optPBE-vdW predicts that monoclinic CdMgS$_2$Te$_2$Zn$_2$ (Cm, #8) (remark: doubtful) has a directional harmonic mean hole mass ⟨1/m$_h$*⟩⁻¹ of 0.273 m_e. r2SCAN+D3(BJ)-ATM predicts that monoclinic Ca$_4$Mg$_2$STe$_5$ (C2/m, #12) has a directional harmonic mean hole mass ⟨1/m$_h$*⟩⁻¹ of 0.422 m_e. PBEsol gives Sr3PBr3 (Pm-3m) a directional harmonic mean hole mass ⟨1/m$_h$*⟩⁻¹ of 0.370 m_e, a Hill shear modulus of 21.17 GPa, a VRH Young's modulus of 52.71 GPa, a stiffness matrix element C11 of 84.94 GPa and a stiffness matrix element C12 of 9.15 GPa. MVS gives triclinic Br$_5$CaClSbTl (P1, #1) a directional harmonic mean hole mass ⟨1/m$_h$*⟩⁻¹ of 1.193 m_e.